Simulation summary

| formula | space group | case | theory | remark | result | experiment |
|---|---|---|---|---|---|---|
| L12 Fe3Pt | Pm-3m | (111) surface, 4.3 Å film | vdW-DF-cx | - | magnetic moment 2.34 μB/atom | - |
| GdRuPdSi2 | I-4m2 | - | SevenNet-l3i5 (machine-learned potential) | without LO-TO splitting | highest zone-center phonon 384 cm-1 | - |
| SnSi2Ge3 | P3m1 | - | MACE-MPA-0 (machine-learned potential) | - | shear modulus (Hill average) 31.80 GPa; Young's modulus (Hill average) 82.68 GPa; elastic constant C11 112.1 GPa; elastic constant C12 44.50 GPa; elastic constant C13 43.93 GPa; elastic constant C33 133.0 GPa | - |
| ordered InP0.25As0.75 | R3m | neutral In vacancy (site 3 of 4), 32-atom host supercell | PBEsol | - | theoretical gap between filled and empty levels 0.000 eV | - |
| Cd2SSe | P4/mmm | (110) surface, 8.3 Å film | LDA | - | density of states within about 0.2 eV of the Fermi level 0.169 states/eV per atom | - |
| ordered W0.25Mo0.75N | P-3m1 | - | PBE | - | density of states within about 0.4 eV of the Fermi level 0.386 states/eV per atom | - |
| Al4Sb3Bi | Pmm2 | - | PBEsol | - | hole mass (harmonic mean over directions) 0.132 m_e; shear modulus (Hill average) 27.38 GPa; Young's modulus (Hill average) 69.72 GPa; highest zone-centre vibration of the computed cell 330.1 cm⁻¹; Poisson's ratio (Hill average) 0.273; longitudinal speed of sound in a polycrystal 4.308 km/s | - |
| β-Si3N4 | P63/m | (0001) surface, 4.4 Å film | LDA | - | surface energy 3.41 J/m2 | Si3N4 (phase not stated): mean surface energy = 1.8 J/m² (clean powder surface) |
| TaNbW2Mo2 | Amm2 | (0 1 0)-oriented surface, film 9.0 angstroms in thickness | PBE | doubtful: it includes the strain energy of another functional's geometry | surface energy 2.77 J/m2 | - |
| FePtNi2 | Pmmm | - | PBEsol | - | volume 11.9 Å³/atom | - |
| Ga6AsP3N2 | P1 | - | PBE0 | doubtful: it includes the strain energy of another functional's geometry | energy of mixing from Ga3P2N and Ga3As2N in the Cmc21 structure 2.897 meV/atom | - |
| LiSi2N3 | Cmc21 | (110) surface, 9.2 Å film | r2SCAN | - | surface energy 1.88 J/m2 | - |